Computed values

At the r²SCAN+D3(BJ) level, SnGeBi4Te8 [Cm] (+3% uniaxial strain along [010]) shows a longest Bi–neighbour distance in the first coordination sphere of 3.297 Å and an avg. transverse strain ε<sub>T</sub> of -1.058 %.
According to HSE06, Ba2ZnAsBi [P21/m] (-3% biaxial strain in the (010) plane) has a longest Bi–neighbour distance in the first coordination sphere of 2.804 Å and an ε<sub>zz</sub> (z normal to the (010) plane) of 1.553 %.